Q: What does r2SCAN give for ScFe<sub>2</sub>Si<sub>2</sub> (Pbcm, No. 57)?
A: The gap slope with pressure is 4.0 meV/GPa, the computed gap slope with log volume is -0.58 eV, the computed least direct gap slope with log volume is -0.03 eV, the log moment slope with log volume is 2.80 and the hydrostatic bulk modulus is 146 GPa.

Q: What does r²SCAN+rVV10 give for C15H24CrN3 (R3)?
A: The gap slope with pressure is -23.7 meV/GPa, the computed gap slope with log volume is 0.28 eV, the computed least direct gap slope with log volume is -0.41 eV, the log moment slope with log volume is 0.02 and the hydrostatic bulk modulus is 11.7 GPa.

Task: estimate the r²SCAN+rVV10 result for In2Se5 (C2/m).
Answer: gap slope with pressure -21.2 meV/GPa, computed gap slope with log volume 0.43 eV, computed least direct gap slope with log volume 0.34 eV and hydrostatic bulk modulus 20.4 GPa

Task: estimate the r²SCAN+U result for Sr<sub>2</sub>ScCrO<sub>6</sub> (C2/m, No. 12).
Answer: gap slope with pressure -2.0 meV/GPa, computed gap slope with log volume 0.33 eV, computed least direct gap slope with log volume -2.47 eV, log moment slope with log volume 1.13 and hydrostatic bulk modulus 166 GPa